{"compound": "ZrSn3S8", "system": "2D slab, isotropic in-plane strain of -1.2%", "method": "hybrid DFT (HSE06)", "calculated bandgap energy [eV]": 1.63}